DFT results

Compound & Symmetry & Case & Method & Remark & Energy released on relaxing charge state -1 from the equilibrium geometry of charge state -2 to its own [eV] & Huang–Rhys S of the final charge state -1 after a vertical transition at the geometry of charge state -2 & Effective phonon energy at charge -1, -1/-2 configuration coordinate [meV] & Energy released on relaxing charge state -2 from the equilibrium geometry of charge state -1 to its own [eV] & Huang–Rhys S of the final charge state -2 after a vertical transition at the geometry of charge state -1 & Effective phonon energy at charge -2, -1/-2 configuration coordinate [meV] \\
\hline
zinc-blende GaAs & F-43m & Si on As's site next to a vacancy of Ga, net spin 1 μB at charge -1 and 0 μB at charge -2 & HSE06 & one charge is never the lowest (negative U); such values missed their lab check & 0.09 & 7.4 & 11 & 0.13 & 9.3 & 13 \\
monoclinic zirconium dioxide & #14 & platinum substituting for zirconium, spin state with total moment 1 μB for defect charge -1 and 0 μB for defect charge -2, metastable form of the defect at charge -1 & DD-r2SCAN & one charge is never the lowest (negative U); such values missed their lab check & 1.04 & 32 & 27 & 1.09 & 32 & 28 \\